Within HSE06+D3, monoclinic CH₈AsN₃O₄ [P2₁/c, #14] is found to have a smallest first-neighbour distance of nitrogen of 1.008 Å and a distance from nitrogen to the furthest atom in its first coordination sphere of 1.015 Å.
Within DFT (r2SCAN), monoclinic Al₃As₂GaN₂ [Cm, #8] is found to have a smallest first-neighbour distance of nitrogen of 1.975 Å and a distance from nitrogen to the furthest atom in its first coordination sphere of 2.056 Å.
triclinic C₈H₆BrN₃O₂ [P1̄, #2] (under 1 GPa pressure) was studied in r²SCAN+D3(BJ) (remark: doubtful: two programs disagree under rVV10), where its smallest first-neighbour distance of nitrogen equals 1.044 Å.
Within HSE06+D3, monoclinic C₁₃H₆Cl₂N₃O₂ [P2₁/c, #14] is found to have a smallest first-neighbour distance of nitrogen of 1.042 Å and a distance from nitrogen to the furthest atom in its first coordination sphere of 1.157 Å.
monoclinic C₂N₂SSc₈Se₃ [C2/m, #12] was studied in DFT (r2SCAN), where its smallest first-neighbour distance of nitrogen equals 2.326 Å and its distance from nitrogen to the furthest atom in its first coordination sphere equals 2.358 Å.
Within r²SCAN+rVV10, monoclinic H₇NSSi₂ [Cc, #9] is found to have a smallest first-neighbour distance of nitrogen of 1.027 Å and a distance from nitrogen to the furthest atom in its first coordination sphere of 1.049 Å.
Within r²SCAN+D3(BJ), monoclinic C₂₈H₂₀N₂O₄ [C2/c, #15] is found to have a smallest first-neighbour distance of nitrogen of 1.382 Å and a distance from nitrogen to the furthest atom in its first coordination sphere of 1.448 Å.
Within DFT (r2SCAN), monoclinic AlAs₃GaIn₄N₃ [Cm, #8] is found to have a smallest first-neighbour distance of nitrogen of 1.949 Å and a distance from nitrogen to the furthest atom in its first coordination sphere of 2.362 Å.
Within HSE06+D3, C5H4N2O2 [P21/m] is found to have a smallest first-neighbour distance of nitrogen of 1.323 Å and a distance from nitrogen to the furthest atom in its first coordination sphere of 1.332 Å.
monoclinic HfLi₂N₆Zr₃ [Cm, #8] was studied in hybrid DFT (HSE06), where its smallest first-neighbour distance of nitrogen equals 2.097 Å and its distance from nitrogen to the furthest atom in its first coordination sphere equals 2.427 Å.
monoclinic Ca₂Fe₂N₃ [C2/m, #12] was studied in DFT (r2SCAN), where its smallest first-neighbour distance of nitrogen equals 1.793 Å and its distance from nitrogen to the furthest atom in its first coordination sphere equals 1.941 Å.
monoclinic C₅H₁₀N₂O₅ [C2/c, #15] was studied in rVV10, where its smallest first-neighbour distance of nitrogen equals 1.021 Å and its distance from nitrogen to the furthest atom in its first coordination sphere equals 1.027 Å.
Within DFT (r2SCAN), monoclinic C₂CrN₂Ni₅ [Cm, #8] is found to have a smallest first-neighbour distance of nitrogen of 1.899 Å and a distance from nitrogen to the furthest atom in its first coordination sphere of 2.067 Å.
Within HSE06+D3, monoclinic C₂N₄O₄S₃ [C2/c, #15] is found to have a smallest first-neighbour distance of nitrogen of 1.218 Å and a distance from nitrogen to the furthest atom in its first coordination sphere of 1.564 Å.
monoclinic GaN₆Sc₄Y [P2/m, #10] was studied in DFT (r2SCAN), where its smallest first-neighbour distance of nitrogen equals 2.212 Å and its distance from nitrogen to the furthest atom in its first coordination sphere equals 2.367 Å.